Simulation summary

At the r2SCAN with HSE06 band edges level, a Hf atom occupying a Zn lattice site in zinc-blende ZnS (space group F-43m) (remark: spin-orbit coupling matters here, and is left out; less sure for a partly filled d or f shell; the host's gap may be too narrow) shows a transition level above valence band (+2/+1) of 2.16 eV, a transition level below conduction band (+2/+1) of 1.22 eV, a transition level above valence band (+1/0) of 3.01 eV and a transition level below conduction band (+1/0) of 0.37 eV.
According to DFT (r2SCAN), the Zn–Zr complex (Zn_Al–Zr_Al) in wurtzite AlN (ground-state structure at each charge state q) (remark: its two charges lie on unlike sites or axes; not checked against measurements) has a transition level above valence band (0/-1) of 4.50 eV, a pressure coefficient of the transition level's height above the valence band (0/-1) of 8 meV/GPa and a pressure coefficient of the transition level's depth below the conduction band (0/-1) of 34 meV/GPa.
At the HSE06 (relaxed in HSE06) level, self-trapped holes (a peroxide at charge +2) in amorphous In-Ga-Zn oxide (In:Ga:Zn = 1:1:2) (mean of sites at the valence band edge) (remark: a learned potential made the glass; not checked against measurements, and a related check on crystals missed) shows a transition level above valence band (+1/0) of 0.56 eV.
According to DFT (r2SCAN), Ag on Ge's site in diamond-cubic Ge (space group Fd-3m) (in its lowest form at each charge) (remark: the spin is unsure; one charge would lose its carrier to a band) has a transition level above valence band (+1/0) of -0.07 eV, a pressure coefficient of the transition level's height above the valence band (+1/0) of 3 meV/GPa and a pressure coefficient of the transition level's depth below the conduction band (+1/0) of 43 meV/GPa. Experimentally, Ge (Fd-3m) has a defect level above the valence band of 0.035 eV (for Ag, donor, substitutional, DLTS).
According to DD-RSH-CAM, a Rh atom occupying a Mg lattice site in sellaite (MgF2) (remark: less sure for a partly filled d or f shell; the carriers may be the host's own; a charge may not be stable; the host's gap may be too wide) has a transition level above valence band (+2/+1) of 3.47 eV and a transition level below conduction band (+2/+1) of 10.74 eV.
According to HISS, a Zn atom occupying an Al lattice site in alpha-Al2O3 (total spin moment of 1 μB in the 0 charge state and 0 μB in the -1 charge state) (remark: this method missed its lab check) has a transition level above valence band (0/-1) of 1.46 eV and a transition level below conduction band (0/-1) of 7.98 eV.
At the r2SCAN+rVV10 with HSE06 band edges level, a Ca atom occupying an As lattice site in monoclinic As2Se3 (Wyckoff position 4e, coordinated by 3 Se at 2.42 Å on average) (remark: a charge may not be stable; this method missed its lab check) shows a transition level above valence band (+3/+1) of 0.05 eV, a transition level below conduction band (+3/+1) of 1.94 eV, a transition level above valence band (+1/-1) of 0.76 eV and a transition level below conduction band (+1/-1) of 1.24 eV.
At the DD-r2SCAN level, F on O's site next to Y on Zr's site in monoclinic ZrO2 (space group P21/c) (in its lowest form at each charge) (remark: not checked against measurements) shows a transition level above valence band (+1/0) of 0.70 eV, a pressure coefficient of the transition level's height above the valence band (+1/0) of 4 meV/GPa and a pressure coefficient of the transition level's depth below the conduction band (+1/0) of -2 meV/GPa.
At the DD-RSH-CAM + a hydrogenic model with r2SCAN's band mass level, a F atom occupying an O lattice site in ordered Mg0.5Zn0.5O (space group Pmc21) (chemically ordered alloy, host site 2a with 2 Mg/2 Zn coordination, d_avg = 1.98 Å) (remark: the host's gap may be too wide; this method missed its lab check) shows a transition level above valence band (+1/0) of 5.65 eV and a transition level below conduction band (+1/0) of 0.08 eV.
According to G0W0 from r2SCAN + r2SCAN relaxation energies, Au on Mg's site in MgAl2O4 spinel (space group Fd-3m) (remark: spin-orbit coupling matters here, and is left out; less sure for a partly filled d or f shell; the host's gap may be too narrow; a doubtful quasiparticle; not converged with the cell's size; not checked against measurements) has a transition level above valence band (+2/+1) of 1.72 eV.
At the r2SCAN+rVV10 with HSE06 band edges + a polaron self-interaction correction level, Br on O's site in alpha-MoO3 (space group Pnma) (on the 4c site with 1 Mo neighbours at a mean 1.67 Å) (remark: a lower state may be missing; the host's gap is unsure; this method missed its lab check) shows a transition level above valence band (+1/0) of 2.20 eV and a transition level below conduction band (+1/0) of 1.05 eV.
At the HISS level, the B–vacancy complex (B_Si–V_N) in β-Si3N4 (3-fold Si-coordinated N site, mean distance 1.73 Å, total magnetic moment 1 μB for q = +1 and 0 μB for q = 0) (remark: one charge is never the lowest (negative U); this method missed its lab check) shows a transition level above valence band (+1/0) of 1.32 eV and a transition level below conduction band (+1/0) of 5.30 eV.
According to DD-RSH-CAM, a P atom occupying an Al lattice site in ordered In0.125Al0.875N (space group Cm) (ordered-alloy cell, site 2a, N coordination number 4, mean interatomic distance to these N atoms 1.91 Å) has a transition level above valence band (0/-2) of 4.81 eV and a transition level below conduction band (0/-2) of 0.41 eV.
According to DFT (r2SCAN), a Nb atom occupying an In lattice site in zinc-blende InP (space group F-43m) (total spin moment of 1 μB in the +1 charge state and 2 μB in the 0 charge state) (remark: this method missed its lab check) has a transition level above valence band (+1/0) of 0.46 eV and a transition level below conduction band (+1/0) of 0.57 eV.
At the HSE06 + a hydrogenic model with r2SCAN's band mass level, Li in an interstitial position in Bi3SbTe6 (space group R-3m) (chemically ordered alloy) (remark: a lower state may be missing; spin-orbit coupling matters here, and is left out; this method missed its lab check) shows a transition level above valence band (+1/0) of 0.72 eV and a transition level below conduction band (+1/0) of 0.00 eV.
According to hybrid DFT (HSE06), the N–H complex (N_As–H_i) in cubic GaAs (total spin moment of 0 μB in the +1 charge state and 1 μB in the 0 charge state) has a transition level above valence band (+1/0) of 1.01 eV and a transition level below conduction band (+1/0) of 0.34 eV.
According to DFT (r2SCAN), the As–B complex (As_N–B_Ga) in wurtzite GaN (space group P63mc) (total spin moment of 0 μB in the +2 charge state and 1 μB in the +1 charge state) (remark: one charge would lose its carrier to a band; this method missed its lab check) has a transition level above valence band (+2/+1) of -0.20 eV and a transition level below conduction band (+2/+1) of 2.57 eV.
At the hybrid DFT (HSE06) level, the N–vacancy complex (N_O–V_O) in beta-Ga2O3 (3-fold Ga-coordinated O site (mean distance 1.91 Å) and 4-fold Ga-coordinated O site (mean distance 2.01 Å), total magnetic moment 0 μB for q = +1 and 1 μB for q = 0, metastable configuration for q = +1) (remark: one charge is never the lowest (negative U)) shows a transition level above valence band (+1/0) of 3.50 eV and a transition level below conduction band (+1/0) of 0.71 eV.
At the G0W0 from r2SCAN + r2SCAN relaxation energies level, a H atom occupying a P lattice site in ordered In0.5Al0.5P (space group P-4m2) (remark: not converged with the cell's size; not checked against measurements) shows a transition level above valence band (+2/0) of 0.81 eV and a transition level above valence band (0/-1) of 1.89 eV.
At the DD-RSH-CAM level, an Ir atom occupying an Al lattice site in ordered Ga0.125Al0.875N (space group Cm) (alloy with ordered site occupancy, 4b crystallographic site with 4 adjacent nitrogen atoms, 1.89 Å away on average) (remark: spin-orbit coupling matters here, and is left out; less sure for a partly filled d or f shell) shows a transition level above valence band (+2/+1) of 1.95 eV, a transition level below conduction band (+2/+1) of 4.04 eV, a transition level above valence band (+1/0) of 2.61 eV, a transition level below conduction band (+1/0) of 3.38 eV, a transition level above valence band (0/-1) of 3.56 eV and a transition level below conduction band (0/-1) of 2.43 eV.
At the DD-RSH-CAM level, a Mn atom occupying an Al lattice site in YAl3N4 (space group Cm) (ordered-alloy cell, site 2a, N coordination number 4, mean interatomic distance to these N atoms 1.95 Å) (remark: less sure for a partly filled d or f shell; this method missed its lab check) shows a transition level above valence band (+3/+1) of 0.70 eV, a transition level below conduction band (+3/+1) of 3.56 eV, a transition level above valence band (+1/0) of 0.84 eV, a transition level below conduction band (+1/0) of 3.42 eV, a transition level above valence band (0/-1) of 1.71 eV and a transition level below conduction band (0/-1) of 2.55 eV.
According to r2SCAN with HSE06 band edges, a P atom occupying a Mg lattice site in ordered Mg0.25Zn0.75Se (space group P-43m) (chemically ordered alloy) (remark: a charge may not be stable; the host's gap may be too narrow) has a transition level above valence band (+2/+1) of 0.60 eV and a transition level below conduction band (+2/+1) of 2.03 eV.
According to r2SCAN+rVV10 with HSE06 band edges, Cr in an interstitial position in ordered AlSb0.75As0.25 (space group P-43m) (chemically ordered alloy) (remark: a lower state may be missing; spin-orbit coupling matters here, and is left out; less sure for a partly filled d or f shell; a charge may not be stable) has a transition level above valence band (+2/+1) of 0.24 eV and a transition level below conduction band (+2/+1) of 1.19 eV.
At the DD-RSH-CAM level, Er on Ta's site in ferroelectric LiTaO3 (space group R3c) (remark: 4f levels left out) shows a transition level above valence band (+4/+3) of 1.29 eV, a transition level below conduction band (+4/+3) of 5.25 eV, a transition level above valence band (+3/+2) of 1.95 eV, a transition level below conduction band (+3/+2) of 4.60 eV, a transition level above valence band (+2/-1) of 2.13 eV and a transition level below conduction band (+2/-1) of 4.41 eV.
According to G0W0 from r2SCAN + r2SCAN+rVV10 relaxation energies, Re on Al's site in In3AlAs4 (space group P-43m) (an ordered alloy) (remark: spin-orbit coupling matters here, and is left out; less sure for a partly filled d or f shell; not converged with the cell's size; not checked against measurements) has a transition level above valence band (+1/0) of 0.61 eV.
At the DD-r2SCAN level, the N–H complex (N_O–H_i) in Si2N2O (space group Cmc21) (ground-state structure at each charge state q) (remark: not checked against measurements) shows a transition level above valence band (+1/0) of 0.84 eV, a pressure coefficient of the transition level's height above the valence band (+1/0) of 9 meV/GPa and a pressure coefficient of the transition level's depth below the conduction band (+1/0) of 55 meV/GPa.
At the DFT (r2SCAN) level, the Cl–Cl complex (Cl_O–Cl_O) in cuprite Cu2O (ground-state structure at each charge state q) (remark: one charge would lose its carrier to a band; not checked against measurements) shows a transition level above valence band (+1/0) of -0.42 eV, a pressure coefficient of the transition level's height above the valence band (+1/0) of -107 meV/GPa and a pressure coefficient of the transition level's depth below the conduction band (+1/0) of 125 meV/GPa.
According to DFT (r2SCAN), N on O's site next to a vacancy of Zn in wurtzite ZnO (space group P63mc) (net spin 2 μB at charge -1 and 1 μB at charge -2) (remark: one charge is never the lowest (negative U); this method missed its lab check) has a transition level above valence band (-1/-2) of 0.73 eV and a transition level below conduction band (-1/-2) of 0.53 eV.
At the DD-RSH-CAM level, a Si atom occupying a Mg lattice site in ordered Mg0.75Cd0.25Te (space group P-43m) (chemically ordered alloy) (remark: spin-orbit coupling matters here, and is left out; a charge may not be stable) shows a transition level above valence band (+2/+1) of 1.61 eV, a transition level below conduction band (+2/+1) of 1.75 eV, a transition level above valence band (+1/0) of 1.81 eV, a transition level below conduction band (+1/0) of 1.55 eV, a transition level above valence band (0/-1) of 3.14 eV and a transition level below conduction band (0/-1) of 0.21 eV.
According to dielectric-dependent range-separated hybrid r2SCAN, phosphorus occupying one sulfur site in a single layer of 2H-MoS2 in vacuum with both in-plane lattice constants reduced by 2% (remark: such values missed their lab check) has a transition level above valence band (0/-1) of 0.93 eV, a transition level below conduction band (0/-1) of 2.08 eV and a transition level relative to the vacuum level (0/-1) of -5.64 eV.
According to DD-r2SCAN, S on Si's site next to Te on Si's site in diamond cubic Si (space group Fd-3m) (in its lowest form at each charge) has a transition level above valence band (+1/0) of 1.00 eV, a pressure coefficient of the transition level's height above the valence band (+1/0) of -12 meV/GPa and a pressure coefficient of the transition level's depth below the conduction band (+1/0) of -5 meV/GPa.
According to hybrid DFT (HSE06), CH_Se in free-standing monolayer 1T-ZrSe2 (remark: a shallow level, mostly set by the cell's size; depends on the cell's size; one charge is never the lowest in HSE06 (negative U); such values missed their lab check) has a transition level above valence band (0/-1) of 0.18 eV, a transition level below conduction band (0/-1) of 1.03 eV and a transition level relative to the vacuum level (0/-1) of -6.00 eV.